At the PBE level, neutral v_Ta in ordered Ta0.5Nb0.5N [P-3m1, no. 164] (+1.2% biaxial strain in the (0001) plane, 32-atom supercell) shows an average outward relaxation of the first-neighbor shell around the defect of 0.053 Å and a maximum atomic displacement in the host lattice of 0.081 Å.
At the PBE level, Sb substituting for Si (site 3 of 4) in LaTi3Si4 [Pm] (25% Sb) shows an electronic density of states near the Fermi level (within about 0.4 eV) of 0.652 states/eV per atom.
At the PBE level, the (010) surface of PdSeS [P21/c] (5.8 Å film) shows an E_vac − E_CBM of 4.6 eV.
At the PET-MAD-S 1.6+D3(BJ) (machine-learned potential) level, ICl3F12 [Cm] shows an average volume per atom of 15 Å3/atom.
According to PBEsol, SrSnP(100) surface [P4/nmm, no. 129] (thickness t = 10.8 Å) has a WF of 3.6 eV.
At the HSE06 level, a neutral S vacancy (site 3 of 7) in Sn4S7Se [P3m1] (36-atom cell) shows a calculated width of the largest electronic gap close to EF of 1.266 eV and a calculated occupied-unoccupied gap of 1.266 eV.
At the PBEsol level, TiMoN2(11-20) surface [P-6m2, no. 187] (thickness t = 8.5 Å) shows an electronic density of states near the Fermi level (within about 0.2 eV) of 0.525 states/eV per atom.
According to PBEsol, Zn2SiO4 [Pbam] has a directionally averaged hole effective mass (harmonic mean) of 1.176 m₀, an isotropic shear modulus μ (Hill approximation) of 71.47 GPa, a VRH Young's modulus of 189.9 GPa, a Poisson's ratio (Voigt–Reuss–Hill average) of 0.329 and a vL (polycrystal) of 6.950 km/s.
According to PBE+D3(BJ), NbWSe4 [P-6m2, no. 187] ((0001) biaxial strain, ε∥ = -2.4%) has a lattice parameter a of 3.268 Å and a lattice constant c of 12.77 Å.
According to PBE0@PBE, a sheet of ordered ZrSe1.5S1.5 [Pm, no. 6] (1 layer thick) (remark: doubtful: the step to a band edge, which was taken from another method's bands, may not hold here) has an E_vac − E_CBM of 3.9 eV.
According to BLYP, the (11-20) surface of Li2BiNbO6 [R-3] (7.9 Å film) has a calculated Eg^dir of 0.917 eV.
At the PBEsol level, the (0001) surface of beta-Si3N4 [P63/m] (4.4 Å film) shows an E_vac − E_CBM of 4.6 eV. Experiment gives Si3N4 (amorphous) an electron affinity of 2.1 eV.